First-principles data

Ir(hfac)(CO)2 adsorbed on Ir(211) precovered with 2.2 B per nm², 1.82 nm² cell, hfac: hexafluoroacetylacetonate / rev-vdW-DF2 / closest Ir(ads)–B(surf) contact: 2.02 Å / minimum Ir(ads)-Ir(surf) bond distance: 2.71 Å / closest C(ads)–Ir(surf) contact: 1.94 Å / d_Ir–C of the adsorbed species: 2.13 Å / max. C-O bond length (adsorbate): 1.28 Å / d_Ir–O of the adsorbed species: 2.05 Å